At the r2SCAN meta-GGA level, the point defect N_Ge (site 13 of 14) in SnGe14Si (space group P3m1, #156) (x_N = 7.14%) shows a calculated HOMO-LUMO energy gap ΔEHL of 0.000 eV.

According to HSE06+D3, an ultrathin sheet of Al2S2Se (space group C2/m, #12) (1 ML) has a conduction-band effective mass of 0.73 m₀.